DFT results

Compound	System	Theory	Remark	Result
amorphous Al2O3 with 7.2 OH per nm², carrying the product of O-H* + MoCp2H2 → O-MoH2(C5H5)* + CpH	reaction MoH2(C5H5)* + H2 → MoH3(C5H5)* + H* (with that H on an atom that held the fragment), surface cell area 1.11 nm², p = 10 Pa	transition-state theory on ωB97M-V//r2SCAN+rVV10	not checked against measurements; one patch of a glass that a learned potential made; the product can fall back, so it assumes a further step that takes 1 s; the slab has a lower form	log10 of the site-normalised net rate (s⁻¹) at 150 °C, parallel reactions not considered -17.2; log10 of the site-normalised net rate (s⁻¹) at 250 °C, parallel reactions not considered -15.9; log10 of the site-normalised net rate (s⁻¹) at 350 °C, parallel reactions not considered -15.1; log10 of the site-normalised net rate (s⁻¹) at 450 °C, parallel reactions not considered -14.5
amorphous HfO₂ surface with an OH density of 6.7 nm⁻²	reaction C6H4N3* + H* → benzotriazole at a full inhibitor layer of benzotriazole (bound by benzotriazole + OH* → C6H4N3* + H2O; 4.2 per nm²), supercell area of 1.19 nm²	transition-state theory on ωB97M-V//r2SCAN+rVV10	r2SCAN+rVV10 missed its lab check on layers' densities and losses; one patch of a glass that a learned potential made; the loss may only thin the layer	log10 of the site-normalised net rate (s⁻¹) at 150 °C, parallel reactions not considered 2.2; log10 of the site-normalised net rate (s⁻¹) at 250 °C, parallel reactions not considered 5.0; log10 of the site-normalised net rate (s⁻¹) at 350 °C, parallel reactions not considered 6.9; log10 of the site-normalised net rate (s⁻¹) at 450 °C, parallel reactions not considered 8.2
clean TiN(100)	reaction [C2H3O2]* + Ru(cymene)(chd) → [C2H3O2]Ru(cymene)* + chd (Ru(cymene)(chd) = (1,3-cyclohexadiene)(p-cymene)ruthenium) at a full inhibitor layer of acetic acid (bound by AcOH → C2H3O2* + ½ H2; 5.6 per nm²), less one molecule per cell,, surface cell area 1.78 nm², p = 10 Pa	transition-state theory on rev-vdW-DF2//r2SCAN+rVV10	not checked against measurements; a higher saddle may lie on the way; a spectator ligand has slipped on or left its metal; from a constrained structure, not a true saddle; with estimated vibrations	log10 of the site-normalised net rate (s⁻¹) at 150 °C, parallel reactions not considered -38.2; log10 of the site-normalised net rate (s⁻¹) at 250 °C, parallel reactions not considered -31.3; log10 of the site-normalised net rate (s⁻¹) at 350 °C, parallel reactions not considered -26.7
wurtzite CoO(0001) with 5.7 bridging OH per nm² (a model of cobalt's native oxide)	reaction O-[C6H11]* + MoO2Cl2 → O-MoOCl2(O[C6H11])* at a full inhibitor layer of 3-hexyne (bound by hexyne + H* → C6H11*; 2.8 per nm²), less one molecule per cell,, 1.40 nm² cell, gas at 10 Pa	transition-state theory on rev-vdW-DF2//r2SCAN+rVV10	not checked against measurements; an unconfirmed saddle; its electronic state is in doubt; other bonds change too; the product can fall back, so it assumes a further step that takes 1 s; this method nearly closes the oxide's gap; with estimated vibrations	log10 of the site-normalised net rate (s⁻¹) at 250 °C, parallel reactions not considered -5.4; log10 of the site-normalised net rate (s⁻¹) at 400 °C, parallel reactions not considered -3.2; log10 of the site-normalised net rate (s⁻¹) at 550 °C, parallel reactions not considered -4.3
bare Pt(111)	reaction Ru(EtCp)(NC4H4) → C11H12NRu* + H* (by C-H scission; Ru(EtCp)(NC4H4) = (ethylcyclopentadienyl)(pyrrolyl)ruthenium), 1.07 nm² cell, gas at 10 Pa	transition-state theory on r2SCAN+rVV10	this method missed its lab check on sticking probabilities; a lower, reacted state exists; its electronic state is in doubt	log10 of the site-normalised net rate (s⁻¹) at 150 °C, parallel reactions not considered 4.2; log10 of the site-normalised net rate (s⁻¹) at 250 °C, parallel reactions not considered 4.2; log10 of the site-normalised net rate (s⁻¹) at 350 °C, parallel reactions not considered 4.1; log10 of the site-normalised net rate (s⁻¹) at 450 °C, parallel reactions not considered 4.1
bare Cu(111)	reaction Ru(EtCp)2 → Ru(EtCp)* + EtCp* (Ru(EtCp)2 = bis(ethylcyclopentadienyl)ruthenium) at a full inhibitor layer of butylsilane (bound by SiH3(nBu) → SiC4H11* + ½ H2; 6.1 per nm²), less one molecule per cell,, 1.48 nm² cell, gas at 10 Pa	transition-state theory on rev-vdW-DF2//r2SCAN+rVV10	not checked against measurements; a surface atom is drawn up, over an unknown barrier; from a constrained structure, not a true saddle; its electronic state is in doubt; the final products' energy is unknown; with estimated vibrations	log10 of the site-normalised net rate (s⁻¹) at 150 °C, parallel reactions not considered -52.4; log10 of the site-normalised net rate (s⁻¹) at 250 °C, parallel reactions not considered -42.5; log10 of the site-normalised net rate (s⁻¹) at 350 °C, parallel reactions not considered -35.7
Mo(110), with half a layer of O in threefold hollows (2×1)	reaction Ru(EtCp)2 → C14H17Ru* + H* (by C-H scission, on the surface's metal atoms; Ru(EtCp)2 = bis(ethylcyclopentadienyl)ruthenium) at a full inhibitor layer of aniline (bound by aniline → C6H6N* + ½ H2; 3.9 per nm²), 1.82 nm² cell, gas at 10 Pa	transition-state theory on rev-vdW-DF2//r2SCAN+rVV10	not checked against measurements; assumes that the H is carried off; with estimated vibrations	log10 of the site-normalised net rate (s⁻¹) at 150 °C, parallel reactions not considered -31.8; log10 of the site-normalised net rate (s⁻¹) at 250 °C, parallel reactions not considered -25.9; log10 of the site-normalised net rate (s⁻¹) at 350 °C, parallel reactions not considered -21.9
pristine Ru(0001)	reaction Ru(EtCp)2 → C14H17Ru* + H* (by C-H scission; Ru(EtCp)2 = bis(ethylcyclopentadienyl)ruthenium) at a full inhibitor layer of p-toluidine (bound by toluidine → C7H8N* + ½ H2; 1.9 per nm²), surface cell area 1.57 nm², p = 10 Pa	transition-state theory on optB88-vdW//r2SCAN+rVV10	not checked against measurements; assumes that the H is carried off; with estimated vibrations	log10 of the site-normalised net rate (s⁻¹) at 150 °C, parallel reactions not considered -9.3; log10 of the site-normalised net rate (s⁻¹) at 250 °C, parallel reactions not considered -7.8; log10 of the site-normalised net rate (s⁻¹) at 350 °C, parallel reactions not considered -6.8
clean NiAl(110)	reaction Hf(MeCp)2Me(OMe) → Hf(MeCp)2Me* + OMe* (Hf(MeCp)2Me(OMe) = methoxo(methyl)bis(methylcyclopentadienyl)hafnium), surface cell area 0.92 nm², p = 10 Pa	transition-state theory on r2SCAN+rVV10	this method missed its lab check on sticking probabilities; a lower path may exist; crowded by its periodic images; the product can fall back, so it assumes a further step that takes 1 s; with estimated vibrations	log10 of the site-normalised net rate (s⁻¹) at 150 °C, parallel reactions not considered -10.5; log10 of the site-normalised net rate (s⁻¹) at 250 °C, parallel reactions not considered -11.7; log10 of the site-normalised net rate (s⁻¹) at 350 °C, parallel reactions not considered -12.6; log10 of the site-normalised net rate (s⁻¹) at 450 °C, parallel reactions not considered -13.2
pristine Co(0001)	reaction [C2H5O]* + MoCl5 → Cl* + [C2H5O]MoCl4* at a full inhibitor layer of ethanol (bound by EtOH → C2H5O* + ½ H2; 5.4 per nm²), surface cell area 1.47 nm², p = 10 Pa	transition-state theory on rev-vdW-DF2//r2SCAN+rVV10	not checked against measurements; from a constrained structure, not a true saddle; its electronic state is in doubt; the adsorbed precursor is ionized, so this holds only at about one per cell; the product can fall back, so it assumes a further step that takes 1 s; the rate leaves out the wait in a deeper state, so may be far too fast; the separated products may be too high; the top may be a constrained point on the way into the layer; with estimated vibrations	log10 of the site-normalised net rate (s⁻¹) at 250 °C, parallel reactions not considered -4.7; log10 of the site-normalised net rate (s⁻¹) at 400 °C, parallel reactions not considered -6.4; log10 of the site-normalised net rate (s⁻¹) at 550 °C, parallel reactions not considered -7.8
Si-OH/Ge-H-terminated Si₀.₅Ge₀.₅(100), every dimer having OH on its Si and H on its Ge, on alternate sides of the row	reaction Ge-H* + Ru(EtCp)2 → Ge-Ru(EtCp)* + EtCpH (Ru(EtCp)2 = bis(ethylcyclopentadienyl)ruthenium), surface cell area 1.22 nm², p = 10 Pa	transition-state theory on optB88-vdW//r2SCAN+rVV10	r2SCAN+rVV10 missed its lab check on sticking probabilities; a lower path may exist; crowded by its periodic images; one random arrangement of the alloy	log10 of the site-normalised net rate (s⁻¹) at 150 °C, parallel reactions not considered -11.5; log10 of the site-normalised net rate (s⁻¹) at 250 °C, parallel reactions not considered -9.3; log10 of the site-normalised net rate (s⁻¹) at 350 °C, parallel reactions not considered -7.8; log10 of the site-normalised net rate (s⁻¹) at 450 °C, parallel reactions not considered -6.8
model ruthenium native oxide, disordered RuO₂ on Ru(0001), OH density 3.8 per nm²	reaction MoCl5 → MoCl4* + Cl* at a full inhibitor layer of aniline (bound by aniline + OH* → C6H6N* + H2O; 3.8 per nm²), surface cell area 1.57 nm², p = 10 Pa	transition-state theory on rev-vdW-DF2//r2SCAN+rVV10	not checked against measurements; from a constrained structure, not a true saddle; its electronic state is in doubt; one patch of a glass that a learned potential made; the adsorbed precursor is ionized, so this holds only at about one per cell; the product can fall back, so it assumes a further step that takes 1 s; the top may be a constrained point on the way into the layer; with estimated vibrations	log10 of the site-normalised net rate (s⁻¹) at 250 °C, parallel reactions not considered -10.2; log10 of the site-normalised net rate (s⁻¹) at 400 °C, parallel reactions not considered -11.2; log10 of the site-normalised net rate (s⁻¹) at 550 °C, parallel reactions not considered -11.8
hydroxylated m-ZrO₂(1̄11), bridging OH coverage 4.5 nm⁻²	reaction MoCl5 → MoCl4* + Cl* at a full inhibitor layer of butanal (bound by butanal + H* → C4H9O*; 3.0 per nm²), less one molecule per cell,, surface cell area 1.33 nm², p = 10 Pa	transition-state theory on rev-vdW-DF2//r2SCAN+rVV10	not checked against measurements; an unconfirmed saddle; in the adsorbed product the ligand only bridges to the surface; other bonds change too; the true top may be higher; with estimated vibrations	log10 of the site-normalised net rate (s⁻¹) at 250 °C, parallel reactions not considered 4.1; log10 of the site-normalised net rate (s⁻¹) at 400 °C, parallel reactions not considered 4.1; log10 of the site-normalised net rate (s⁻¹) at 550 °C, parallel reactions not considered 2.9
(101) face of α-cristobalite (SiO₂) bearing 4.9 silicon–hydrogen bonds per square nanometer	reaction Ru(PhEt)(Et-chd) → Ru(PhEt)* + Et-chd (with further changes of bonds; Ru(PhEt)(Et-chd) = (1-ethyl-1,4-cyclohexadiene)(ethylbenzene)ruthenium), surface cell area 1.63 nm², p = 10 Pa	transition-state theory on r2SCAN+rVV10	this method missed its lab check on sticking probabilities; a lower path may exist; an upper limit; from a constrained structure, not a true saddle; other bonds change too; with estimated vibrations	log10 of the site-normalised net rate (s⁻¹) at 150 °C, parallel reactions not considered -11.7; log10 of the site-normalised net rate (s⁻¹) at 250 °C, parallel reactions not considered -9.6; log10 of the site-normalised net rate (s⁻¹) at 350 °C, parallel reactions not considered -8.1; log10 of the site-normalised net rate (s⁻¹) at 450 °C, parallel reactions not considered -7.0
amorphous Si₂N₂O functionalized with NH₂ at 1.7/nm², OH at 3.4/nm² and NH at 3.4/nm²	reaction O-H* + Mo(PhEt)2 → O-Mo(PhEt)(PhEt·H)* (Mo(PhEt)2 = bis(ethylbenzene)molybdenum), surface cell area 1.18 nm², p = 10 Pa	transition-state theory on ωB97M-V//r2SCAN+rVV10	r2SCAN+rVV10 missed its lab check on sticking probabilities; a higher saddle may lie on the way; a lower path may exist; an unconfirmed saddle; from a constrained structure, not a true saddle; its edge-sharing tetrahedra may be unusually reactive; one patch of a glass that a learned potential made; the product can fall back, so it assumes a further step that takes 1 s; the slab has a lower form	log10 of the site-normalised net rate (s⁻¹) at 150 °C, parallel reactions not considered -14.1; log10 of the site-normalised net rate (s⁻¹) at 250 °C, parallel reactions not considered -14.3; log10 of the site-normalised net rate (s⁻¹) at 350 °C, parallel reactions not considered -14.4; log10 of the site-normalised net rate (s⁻¹) at 450 °C, parallel reactions not considered -14.4
Cu2O(100) with 5.6 bridging OH per nm² (a model of copper's native oxide), carrying the product of Ru(C6H6)(chd) → C12H13Ru* + H* (by C-H scission, and then H2O leaves to the gas, taking the surface's OH with it)	reaction Ru(chd)(C6H5)* + H2 → Ru(C6H5)(H2)* + chd (with the co-reactant's H-H bond parted), surface cell area 1.43 nm², p = 10 Pa	transition-state theory on rev-vdW-DF2//r2SCAN+rVV10	not checked against measurements; a higher saddle may lie on the way; a lower path may exist; an unconfirmed saddle; the precursor's own reaction is doubtful; the saddle may be that of another motion; with estimated vibrations	log10 of the site-normalised net rate (s⁻¹) at 150 °C, parallel reactions not considered -11.0; log10 of the site-normalised net rate (s⁻¹) at 250 °C, parallel reactions not considered -8.1; log10 of the site-normalised net rate (s⁻¹) at 350 °C, parallel reactions not considered -6.2; log10 of the site-normalised net rate (s⁻¹) at 450 °C, parallel reactions not considered -4.7